Simulation summary

* Ta8BP3 [P422]: SCAN+rVV10 (remark: doubtful: it includes the strain energy of another functional's geometry) ΔH_mix relative to Ta₂B (I4/mcm) and Ta₂P (I4/mcm) -25.14 meV/atom